Calculated properties

Pt<sub>3</sub>Si in I4/mcm / AM05 / electronic DOS in a window of about ±0.4 eV centered on the Fermi energy: 0.395 states/eV per atom
TiTaNb in P3m1, W<sub>Ti</sub> center, 1 out of 9 / PBEsol / electronic DOS in a window of about ±0.4 eV centered on the Fermi energy: 1.420 states/eV per atom
MnRh<sub>4</sub>NiGa<sub>2</sub> in P4/mmm, Fe<sub>Ni</sub> center, 1 out of 4 / r²SCAN+rVV10 / electronic DOS in a window of about ±0.4 eV centered on the Fermi energy: 0.391 states/eV per atom / spin polarization near E<sub>F</sub>: -22.43 % / total spin magnetic moment of the cell: 29.68 Bohr magnetons / largest on-site spin moment: 3.924 Bohr magnetons
La<sub>4</sub>Ir<sub>3</sub>Cu in Pmm2, La<sub>Ir</sub><sup>0</sup> center (site 1 of 3), 32 atoms per supercell / HSE06 / electronic DOS in a window of about ±0.4 eV centered on the Fermi energy: 0.564 states/eV per atom